## amorphous phase of InGaZnO4 (3 K/ps quench), O atom (bonded to 1 In and 2 Zn; 2.58 Å from the defect) at interstitial H (charge -1; as H on metal; nearest metals Ga at 1.6 Å, Zn at 2.0 Å, Zn at 2.4 Å, Ga at 3.1 Å and Zn at 3.1 Å)
HSE06 on r²SCAN geometries results
remark: such values missed their lab check; a learned potential made the glass; usually not the lowest form at this charge
¹⁷O quadrupole coupling constant (C_Q): 3.03 MHz

## amorphous In-Ga-Zn oxide (In:Ga:Zn = 5:1:3), O atom (bonded to 2 In and 2 Zn at 1.98 to 2.24 Å), defect-free, quenched sample 4
r2SCAN meta-GGA results
remark: such values missed their lab check; a learned potential made the glass; the sign means little, as η is near 1
¹⁷O quadrupole coupling constant (C_Q): 1.53 MHz
asymmetry parameter η of the electric field gradient tensor: 1

## amorphous oxide with a metal composition of In:Ga:Zn = 2:1:1, O atom (bonded to 1 In, 1 Ga and 2 Zn; 2.91 Å from the defect) at an O vacancy (charge 0; the missing O was bonded to 1 Ga and 2 Zn; nearest metals Ga at 1.6 Å, Zn at 1.6 Å, Zn at 2.8 Å, Zn at 3.0 Å and Zn at 3.3 Å)
HSE06 on r²SCAN geometries results
remark: such values missed their lab check; a learned potential made the glass
¹⁷O quadrupole coupling constant (C_Q): 1.91 MHz

## amorphous oxide with a metal composition of In:Ga:Zn = 2:3:1, O atom (bonded to 3 Ga; 2.69 Å from the defect) at an O vacancy holding one H (charge -1; as H on metal; the missing O was bonded to 1 In and 2 Ga; nearest metals Ga at 2.0 Å, In at 2.1 Å, Ga at 2.2 Å, Ga at 2.6 Å and Ga at 3.4 Å)
HSE06 on r²SCAN geometries results
remark: such values missed their lab check; a learned potential made the glass; it may ionize in a larger cell; metals trap two of the electrons, and in HSE06 such forms are almost never as stable as charge +1
¹⁷O quadrupole coupling constant (C_Q): 5.37 MHz

## a-Ga2O3, O atom (bonded to 3 Ga; 2.89 Å from the defect) at an O vacancy (charge 0; the missing O was bonded to 3 Ga; nearest metals Ga at 1.5 Å, Ga at 1.6 Å, Ga at 2.5 Å, Ga at 3.3 Å and Ga at 3.3 Å)
LAK on r²SCAN geometries results
remark: such values missed their lab check; a learned potential made the glass
¹⁷O quadrupole coupling constant (C_Q): 4.76 MHz

## amorphous In-Zn oxide (In:Zn = 1:3), O atom (bonded to 4 Zn at 1.93 to 2.04 Å), defect-free, quenched sample 2
HSE06 on r²SCAN geometries results
remark: such values missed their lab check; a learned potential made the glass
¹⁷O quadrupole coupling constant (C_Q): -2.03 MHz

## amorphous InGaO_x (In/Ga = 1/1), O atom (bonded to 1 In and 2 Ga; 3.33 Å from the defect) at interstitial H (charge -1; as a hydroxyl; nearest metals Ga at 2.5 Å, In at 2.6 Å, In at 2.8 Å, In at 2.9 Å and In at 3.0 Å)
HSE06 on r²SCAN geometries results
remark: such values missed their lab check; a learned potential made the glass; metals trap two of the electrons, and in HSE06 such forms are almost never as stable as charge +1; includes a lasting rearrangement of the glass
¹⁷O quadrupole coupling constant (C_Q): 5.90 MHz

## amorphous In-Ga-Zn oxide (In:Ga:Zn = 5:1:6), O atom (bonded to 1 In and 3 Zn; 3.35 Å from the defect) at interstitial H (charge +1; as a hydroxyl; nearest metals Zn at 2.4 Å, Zn at 2.4 Å, In at 2.5 Å, Zn at 2.8 Å and In at 2.9 Å)
LAK on r²SCAN geometries results
remark: such values missed their lab check; a learned potential made the glass
¹⁷O quadrupole coupling constant (C_Q): 3.25 MHz

## a-In2O3, O atom (bonded to 3 In at 2.05 to 2.09 Å), pristine, quenched model 1
r2SCAN meta-GGA results
remark: such values missed their lab check; a learned potential made the glass
¹⁷O quadrupole coupling constant (C_Q): 5.22 MHz
asymmetry parameter η of the electric field gradient tensor: 0.25

## amorphous GaZnO_x (Ga/Zn = 1/1), O atom (bonded to 2 Ga and 1 Zn; 2.84 Å from the defect) at an O vacancy holding one H (charge +1; as H on metal; the missing O was bonded to 2 Ga and 2 Zn; nearest metals Zn at 1.8 Å, Zn at 2.0 Å, Ga at 2.5 Å, Zn at 3.0 Å and Ga at 3.0 Å)
HSE06 on r²SCAN geometries results
remark: such values missed their lab check; a learned potential made the glass
¹⁷O quadrupole coupling constant (C_Q): 4.83 MHz

## amorphous oxide with a metal composition of In:Ga:Zn = 4:1:1, O atom (bonded to 3 In; 3.06 Å from the defect) at an O vacancy (charge 0; the missing O was bonded to 1 In, 1 Ga and 2 Zn; nearest metals Ga at 1.6 Å, In at 1.7 Å, Zn at 2.4 Å, Zn at 2.5 Å and Zn at 3.5 Å)
HSE06 on r²SCAN geometries results
remark: such values missed their lab check; a learned potential made the glass
¹⁷O quadrupole coupling constant (C_Q): 5.78 MHz

## amorphous oxide with a metal composition of In:Ga:Zn = 1:1:4, O atom (bonded to 2 In and 2 Zn; 2.65 Å from the defect) at an O vacancy holding two H (charge 0; as two H on metals; the missing O was bonded to 4 Zn; nearest metals Zn at 1.9 Å, Zn at 2.0 Å, Zn at 2.1 Å, Zn at 2.1 Å and Zn at 3.7 Å)
LAK on r²SCAN geometries results
remark: such values missed their lab check; a learned potential made the glass; includes a lasting rearrangement of the glass
¹⁷O quadrupole coupling constant (C_Q): -2.28 MHz

## amorphous InZnO_x (In/Zn = 1/1), O atom (bonded to 2 In and 2 Zn; 3.81 Å from the defect) at an O vacancy holding one H (charge -1; as H on metal; the missing O was bonded to 2 In and 1 Zn; nearest metals In at 1.9 Å, Zn at 2.1 Å, In at 2.2 Å, In at 3.2 Å and Zn at 3.6 Å)
r2SCAN meta-GGA results
remark: such values missed their lab check; a learned potential made the glass; the structure isn't a minimum in HSE06; it may ionize in a larger cell; metals trap two of the electrons, and in HSE06 such forms are almost never as stable as charge +1
¹⁷O quadrupole coupling constant (C_Q): -1.52 MHz
asymmetry parameter η of the electric field gradient tensor: 0.67

## amorphous GaZnO_x (Ga/Zn = 1/2), O atom (bonded to 4 Zn; 3.59 Å from the defect) at an O vacancy holding two H (charge +2; as one H on metal and a hydroxyl; the missing O was bonded to 1 Ga and 3 Zn; nearest metals Ga at 1.9 Å, Zn at 1.9 Å, Zn at 2.1 Å, Zn at 2.8 Å and Zn at 3.3 Å)
r2SCAN meta-GGA results
remark: such values missed their lab check; a learned potential made the glass
¹⁷O quadrupole coupling constant (C_Q): 1.79 MHz
asymmetry parameter η of the electric field gradient tensor: 0.72

## amorphous In-Ga-Zn oxide (In:Ga:Zn = 4:2:3), O atom (bonded to 2 In and 2 Zn at 1.90 to 2.35 Å), defect-free, quenched sample 5
r²SCAN with semicore states results
remark: such values missed their lab check; a learned potential made the glass
¹⁷O quadrupole coupling constant (C_Q): 1.12 MHz

## amorphous oxide with a metal composition of In:Ga:Zn = 3:2:1, O atom (bonded to 1 In and 2 Ga; 3.34 Å from the defect) at an O vacancy holding one H (charge -1; as H on metal; the missing O was bonded to 2 In and 2 Ga; nearest metals Ga at 2.0 Å, In at 2.1 Å, In at 2.2 Å, Ga at 2.2 Å and In at 3.5 Å)
LAK on r²SCAN geometries results
remark: such values missed their lab check; a learned potential made the glass; metals trap two of the electrons, and in HSE06 such forms are almost never as stable as charge +1
¹⁷O quadrupole coupling constant (C_Q): 3.10 MHz

## amorphous oxide with a metal composition of In:Ga:Zn = 2:1:2, O atom (bonded to 3 In; to 3 In and 1 Ga without the defect; 3.32 Å from the defect) at an O vacancy holding one H (charge -1; as H on metal; the missing O was bonded to 3 In and 1 Ga; nearest metals Ga at 1.6 Å, In at 2.2 Å, In at 2.4 Å, In at 2.5 Å and Ga at 3.4 Å)
HSE06 on r²SCAN geometries results
remark: such values missed their lab check; a learned potential made the glass; it may ionize in a larger cell; metals trap two of the electrons, and in HSE06 such forms are almost never as stable as charge +1; includes a lasting rearrangement of the glass
¹⁷O quadrupole coupling constant (C_Q): 5.30 MHz

## amorphous In-Zn oxide (In:Zn = 2:1), O atom (bonded to 2 In and 2 Zn; 2.79 Å from the defect) at an O vacancy holding two H (charge +2; as one H on metal and a hydroxyl; the missing O was bonded to 2 In and 2 Zn; nearest metals In at 2.0 Å, Zn at 2.1 Å, In at 2.7 Å, Zn at 3.3 Å and Zn at 3.4 Å)
LAK on r²SCAN geometries results
remark: such values missed their lab check; a learned potential made the glass
¹⁷O quadrupole coupling constant (C_Q): -1.89 MHz

## amorphous oxide with a metal composition of In:Ga:Zn = 1:3:2, O atom (bonded to 1 Ga and 2 Zn; 3.33 Å from the defect) at an O vacancy holding one H (charge -1; as H on metal; the missing O was bonded to 1 In, 1 Ga and 1 Zn; nearest metals Zn at 1.5 Å, Ga at 1.6 Å, In at 2.4 Å, Ga at 3.1 Å and Zn at 3.3 Å)
HSE06 on r²SCAN geometries results
remark: such values missed their lab check; a learned potential made the glass; the structure isn't a minimum in HSE06; metals trap two of the electrons, and in HSE06 such forms are almost never as stable as charge +1
¹⁷O quadrupole coupling constant (C_Q): 5.67 MHz

## amorphous InZnO_x (In/Zn = 1/2), O atom (bonded to 1 In and 3 Zn; 3.32 Å from the defect) at an O vacancy holding one H (charge +1; as H on metal; the missing O was bonded to 4 In; nearest metals In at 1.9 Å, In at 2.2 Å, In at 2.5 Å, Zn at 2.9 Å and In at 2.9 Å)
r2SCAN meta-GGA results
remark: such values missed their lab check; a learned potential made the glass
¹⁷O quadrupole coupling constant (C_Q): 3.80 MHz
asymmetry parameter η of the electric field gradient tensor: 0.50

## amorphous oxide with a metal composition of In:Ga:Zn = 2:1:3, O atom (bonded to 2 In, 1 Ga and 1 Zn; 2.63 Å from the defect) at interstitial H (charge -1; as H on metal; nearest metals Zn at 1.6 Å, Zn at 1.9 Å, Zn at 2.8 Å, Zn at 3.0 Å and In at 3.1 Å)
r2SCAN meta-GGA results
remark: such values missed their lab check; a learned potential made the glass; the structure isn't a minimum in HSE06; usually not the lowest form at this charge
¹⁷O quadrupole coupling constant (C_Q): 3.05 MHz
asymmetry parameter η of the electric field gradient tensor: 0.30

## amorphous InGaO_x (In/Ga = 2/1), O atom (bonded to 1 In and 2 Ga; to 2 In and 2 Ga without the defect; 3.77 Å from the defect) at interstitial H (charge +1; as a hydroxyl; nearest metals In at 2.4 Å, In at 2.6 Å, In at 2.7 Å, In at 2.7 Å and Ga at 2.9 Å)
HSE06 on r²SCAN geometries results
remark: such values missed their lab check; a learned potential made the glass
¹⁷O quadrupole coupling constant (C_Q): 4.60 MHz

## amorphous oxide with a metal composition of In:Ga:Zn = 1:2:1, O atom (bonded to 1 In, 2 Ga and 1 Zn; 3.89 Å from the defect) at interstitial H (charge -1; as a hydroxyl; nearest metals Ga at 2.3 Å, In at 2.4 Å, Ga at 2.6 Å, Zn at 2.6 Å and In at 2.6 Å)
LAK on r²SCAN geometries results
remark: such values missed their lab check; a learned potential made the glass; metals trap two of the electrons, and in HSE06 such forms are almost never as stable as charge +1; includes a lasting rearrangement of the glass
¹⁷O quadrupole coupling constant (C_Q): -1.70 MHz

## amorphous InZnO_x (In/Zn = 1/5), O atom (bonded to 4 Zn at 1.94 to 2.36 Å), pristine, quenched model 1
LAK on r²SCAN geometries results
remark: such values missed their lab check; a learned potential made the glass
¹⁷O quadrupole coupling constant (C_Q): -2.36 MHz

## amorphous oxide with a metal composition of In:Ga:Zn = 2:2:1, O atom (bonded to 2 In, 1 Ga and 1 Zn at 1.97 to 2.21 Å), pristine, quenched model 3
r²SCAN with semicore states results
remark: such values missed their lab check; a learned potential made the glass
¹⁷O quadrupole coupling constant (C_Q): 1.79 MHz